Within RPBE, a C_Si substitutional defect at the Σ5 (310)[001] symmetric tilt GB in CoSi2 (fluorite) (one solute per 0.89 nm² of boundary area) (remark: not checked against measurements) is found to have a solute segregation energy to the energetically preferred site from a substitutional site in bulk CoSi2 (negative if bound) of -1.74 eV.
carbon substituted for silicon at the coincidence interface between silicon-terminated CoSi2(111) and tantalum-terminated WC-structured TaN(0001) (one solute per 0.86 nm² of interface, lattice-matched at 7:12 surface cells with a 10.9° twist, mismatch strain of -2.2% and -2.2% taken up by TaN) was studied in PBEsol (remark: not checked against measurements; an idealized interface, with no sites tried inside the TaN; the solute relaxes over 1 Å off that site), where its solute segregation energy to the energetically preferred site from a substitutional site in bulk CoSi2 (negative if bound) equals -2.33 eV.